Calculated properties

DFT-r2SCAN gives BaP3 (space group #12) (at 300 K) a phonon frequency at 50% of cumulative κ_lat (grain size 100 nm) of 57 cm⁻¹ and a phonon frequency at 90% of cumulative κ_lat (grain size 100 nm) of 107 cm⁻¹.
r²SCAN+U predicts that MnAgO2 (space group #12) (at 300 K) has a phonon frequency at 50% of cumulative κ_lat (grain size 100 nm) of 118 cm⁻¹ and a phonon frequency at 90% of cumulative κ_lat (grain size 100 nm) of 317 cm⁻¹.
r²SCAN+rVV10 gives Ba6SbP3 (space group P21/m) (at 300 K) a phonon frequency at 50% of cumulative κ_lat (grain size 100 nm) of 38 cm⁻¹ and a phonon frequency at 90% of cumulative κ_lat (grain size 100 nm) of 82 cm⁻¹.
r²SCAN+rVV10 predicts that Ga7Te10 (space group #155) (at 600 K) has a phonon frequency at 50% of cumulative κ_lat (grain size 100 nm) of 21 cm⁻¹ and a phonon frequency at 90% of cumulative κ_lat (grain size 100 nm) of 65 cm⁻¹.
DFT-r2SCAN predicts that GaGeO3 (space group P-31m) (at 600 K) has a phonon frequency at 50% of cumulative κ_lat (grain size 100 nm) of 91 cm⁻¹ and a phonon frequency at 90% of cumulative κ_lat (grain size 100 nm) of 215 cm⁻¹.
DFT-r2SCAN gives Mg2TeO5 (space group #15) (at 600 K) a phonon frequency at 50% of cumulative κ_lat (grain size 100 nm) of 97 cm⁻¹ and a phonon frequency at 90% of cumulative κ_lat (grain size 100 nm) of 331 cm⁻¹.
r²SCAN+rVV10 gives AlPoBr (space group #14) (at 300 K) a phonon frequency at 50% of cumulative κ_lat (grain size 100 nm) of 30 cm⁻¹ and a phonon frequency at 90% of cumulative κ_lat (grain size 100 nm) of 258 cm⁻¹.
DFT-r2SCAN gives RbLaO2 (space group R-3m) (at 600 K) a phonon frequency at 50% of cumulative κ_lat (grain size 100 nm) of 84 cm⁻¹ and a phonon frequency at 90% of cumulative κ_lat (grain size 100 nm) of 229 cm⁻¹.
DFT-r2SCAN gives IrSbS (space group Pca21) (at 300 K) a phonon frequency at 50% of cumulative κ_lat (grain size 100 nm) of 84 cm⁻¹ and a phonon frequency at 90% of cumulative κ_lat (grain size 100 nm) of 132 cm⁻¹.
r²SCAN+rVV10 gives TaCu2AgSe4 (space group #111) (at 600 K) a phonon frequency at 50% of cumulative κ_lat (grain size 100 nm) of 31 cm⁻¹ and a phonon frequency at 90% of cumulative κ_lat (grain size 100 nm) of 58 cm⁻¹.
DFT-r2SCAN predicts that WSb2O6 (space group P21) (at 300 K) has a phonon frequency at 50% of cumulative κ_lat (grain size 100 nm) of 59 cm⁻¹ and a phonon frequency at 90% of cumulative κ_lat (grain size 100 nm) of 362 cm⁻¹.
DFT-r2SCAN predicts that Sc3C4 (space group #128) (at 600 K) has a phonon frequency at 50% of cumulative κ_lat (grain size 100 nm) of 95 cm⁻¹ and a phonon frequency at 90% of cumulative κ_lat (grain size 100 nm) of 210 cm⁻¹.
r²SCAN+U gives AuNiAgO4 (space group #74) (at 300 K) a phonon frequency at 50% of cumulative κ_lat (grain size 100 nm) of 53 cm⁻¹ and a phonon frequency at 90% of cumulative κ_lat (grain size 100 nm) of 235 cm⁻¹.
DFT-r2SCAN predicts that HgK2O2 (space group #139) (at 300 K) has a phonon frequency at 50% of cumulative κ_lat (grain size 100 nm) of 47 cm⁻¹ and a phonon frequency at 90% of cumulative κ_lat (grain size 100 nm) of 157 cm⁻¹.
DFT-r2SCAN predicts that RhSbS (space group #198) (at 300 K) has a phonon frequency at 50% of cumulative κ_lat (grain size 100 nm) of 85 cm⁻¹ and a phonon frequency at 90% of cumulative κ_lat (grain size 100 nm) of 134 cm⁻¹.
DFT-r2SCAN gives LaFrF4 (space group #62) (at 300 K) a phonon frequency at 50% of cumulative κ_lat (grain size 100 nm) of 45 cm⁻¹ and a phonon frequency at 90% of cumulative κ_lat (grain size 100 nm) of 140 cm⁻¹.
r²SCAN+rVV10 gives Ga2S3 (space group Cm) (at 600 K) a phonon frequency at 50% of cumulative κ_lat (grain size 100 nm) of 61 cm⁻¹ and a phonon frequency at 90% of cumulative κ_lat (grain size 100 nm) of 128 cm⁻¹.
DFT-r2SCAN gives TaGaCa2O6 (space group #14) (at 600 K) a phonon frequency at 50% of cumulative κ_lat (grain size 100 nm) of 86 cm⁻¹ and a phonon frequency at 90% of cumulative κ_lat (grain size 100 nm) of 351 cm⁻¹.
DFT-r2SCAN predicts that CdZnSeS (space group P3m1) (at 300 K) has a phonon frequency at 50% of cumulative κ_lat (grain size 100 nm) of 46 cm⁻¹ and a phonon frequency at 90% of cumulative κ_lat (grain size 100 nm) of 103 cm⁻¹.
DFT-r2SCAN gives ZnSnF6 (zinc hexafluorostannate) (space group #148) (at 600 K) a phonon frequency at 50% of cumulative κ_lat (grain size 100 nm) of 64 cm⁻¹ and a phonon frequency at 90% of cumulative κ_lat (grain size 100 nm) of 177 cm⁻¹.
DFT-r2SCAN predicts that Al5In3O12 (space group #230) (at 600 K) has a phonon frequency at 50% of cumulative κ_lat (grain size 100 nm) of 62 cm⁻¹ and a phonon frequency at 90% of cumulative κ_lat (grain size 100 nm) of 428 cm⁻¹.
DFT-r2SCAN predicts that Zn4O3S (space group #121) (at 300 K) has a phonon frequency at 50% of cumulative κ_lat (grain size 100 nm) of 76 cm⁻¹ and a phonon frequency at 90% of cumulative κ_lat (grain size 100 nm) of 164 cm⁻¹.
r²SCAN+rVV10 predicts that KNdSiS4 (space group P21) (at 300 K) has a phonon frequency at 50% of cumulative κ_lat (grain size 100 nm) of 40 cm⁻¹ and a phonon frequency at 90% of cumulative κ_lat (grain size 100 nm) of 183 cm⁻¹.
r²SCAN+U gives NiIn2SnO6 (space group R3) (at 600 K) a phonon frequency at 50% of cumulative κ_lat (grain size 100 nm) of 78 cm⁻¹ and a phonon frequency at 90% of cumulative κ_lat (grain size 100 nm) of 201 cm⁻¹.
DFT-r2SCAN predicts that Cu2Ag2O3 (space group #141) (at 600 K) has a phonon frequency at 50% of cumulative κ_lat (grain size 100 nm) of 115 cm⁻¹ and a phonon frequency at 90% of cumulative κ_lat (grain size 100 nm) of 286 cm⁻¹.
DFT-r2SCAN predicts that Ru2GaSr6O12 (space group #12) (at 300 K) has a phonon frequency at 50% of cumulative κ_lat (grain size 100 nm) of 71 cm⁻¹ and a phonon frequency at 90% of cumulative κ_lat (grain size 100 nm) of 227 cm⁻¹.
r²SCAN+U predicts that BaNiMo2O8 (space group R-3) (at 300 K) has a phonon frequency at 50% of cumulative κ_lat (grain size 100 nm) of 56 cm⁻¹ and a phonon frequency at 90% of cumulative κ_lat (grain size 100 nm) of 296 cm⁻¹.
r²SCAN+rVV10 predicts that C2H13B11KNO (space group #12) (at 300 K) has a phonon frequency at 50% of cumulative κ_lat (grain size 100 nm) of 42 cm⁻¹ and a phonon frequency at 90% of cumulative κ_lat (grain size 100 nm) of 96 cm⁻¹.
DFT-r2SCAN predicts that Cu4Y4K2Se9 (space group #12) (at 300 K) has a phonon frequency at 50% of cumulative κ_lat (grain size 100 nm) of 42 cm⁻¹ and a phonon frequency at 90% of cumulative κ_lat (grain size 100 nm) of 117 cm⁻¹.
r²SCAN+rVV10 gives Cu3NbTe2Se2 (space group Cmm2) (at 600 K) a phonon frequency at 50% of cumulative κ_lat (grain size 100 nm) of 42 cm⁻¹ and a phonon frequency at 90% of cumulative κ_lat (grain size 100 nm) of 75 cm⁻¹.
r²SCAN+U gives Sr6YMnB6O18 (space group #2) (at 300 K) a phonon frequency at 50% of cumulative κ_lat (grain size 100 nm) of 58 cm⁻¹ and a phonon frequency at 90% of cumulative κ_lat (grain size 100 nm) of 178 cm⁻¹.
r²SCAN+U predicts that LiNbO3-type nickel titanium trioxide (at 600 K) has a phonon frequency at 50% of cumulative κ_lat (grain size 100 nm) of 117 cm⁻¹ and a phonon frequency at 90% of cumulative κ_lat (grain size 100 nm) of 266 cm⁻¹.